hexagonal C₂Hf₃Si (space group P6₃/mmc), Ge incorporated on the Si sublattice, 12.5% Ge by vdW-DF3-opt2 -> average DOS within approximately ±0.4 eV of the Fermi level 0.271 states/eV per atom
Heusler NbCo2Al (space group Fm-3m), Bi substituting for Co, 1 in 16 by PBEsol -> average DOS within approximately ±0.4 eV of the Fermi level 0.700 states/eV per atom, DOS spin polarization near EF -18.06 %, M_tot per cell 13.3 Bohr magnetons, maximum local spin moment 0.970 Bohr magnetons
fcc ruthenium monohydride, Mn incorporated on the Ru sublattice, 1 in 16 by PBEsol -> average DOS within approximately ±0.4 eV of the Fermi level 0.589 states/eV per atom, DOS spin polarization near EF 3.45 %, M_tot per cell 1.75 Bohr magnetons, maximum local spin moment 1.969 Bohr magnetons
Zr6MnS2 (space group P31m), neutral Ar interstitial, 27-atom cell, from the pure elements by HSE06 (remark: doubtful: it includes the strain energy of another functional's geometry) -> E_form 7.87 eV
tetragonal NbRh (space group P4/mmm), W incorporated on the Nb sublattice, 25% W by r2SCAN -> a-axis lattice constant 2.815 Å, c 3.874 Å, mean distance between the dopant and its 12 nearest neighbours 2.790 Å, relative variation of the volume per atom -1.840 %
(1 1 0)-oriented cubic AgAuPdSn surface (space group F-43m), 9.2 Å film by r2SCAN+rVV10 (remark: doubtful: the cells may differ in a second way, such as a distortion that only some of them made, so their differences needn't come from the stated change) -> surface energy σ 1.01 J m⁻²
Sr2InAs2 (space group Cc), neutral In vacancy, 30-atom cell, from the pure elements by r2SCAN -> E_form -0.37 eV
monoclinic BeMg₂S₂Se (space group Cm) by HSE06 -> calculated density 2.663 g/cc, average nearest-neighbour interatomic distance 2.287 Å, a-axis lattice constant 20.41 Å, b lattice parameter 3.874 Å, c 6.702 Å, β (conventional cell) 109.2 deg
cubic CuMoTiZr (space group F-43m), Hf incorporated on the Ti sublattice, 1 in 8 by r2SCAN+rVV10 -> average DOS within approximately ±0.4 eV of the Fermi level 0.726 states/eV per atom
cubic CrIr₇ (space group Fm-3m), Co incorporated on the Cr sublattice, 1 in 4 by r2SCAN -> average DOS within approximately ±0.4 eV of the Fermi level 0.812 states/eV per atom, DOS spin polarization near EF 13.72 %, maximum local spin moment 2.510 Bohr magnetons
Sn4Sb2TeSe (space group Fmm2), neutral Sb vacancy, 32-atom cell, from the pure elements by r2SCAN+SOC (remark: doubtful: it includes the strain energy of another functional's geometry) -> E_form 0.67 eV
Y2TeSe (space group R3m), neutral Y vacancy (site 2 of 2), 28-atom cell, from the pure elements by PBEsol -> E_form 1.98 eV